With binary-encounter-Bethe (BEB) theory on G0W0 levels//ωB97X-D3(BJ), we obtain for gaseous SbEt3 (name: triethylantimony) (remark: not checked against measurements) an energy of the electron-impact ionisation cross-section maximum of 66 eV. With HSE06-D3(BJ)//r²SCAN+rVV10, we obtain for the reaction PdBr* + Cl* → Pd vacancy + PdClBr(g) at a top Pd atom (originally bonded to 4 Cl) on α-PdCl2(110) (1.55 nm² cell) (remark: not checked against measurements; another spin state is close in energy) a desorption energy of the volatile etch product of 5.66 eV.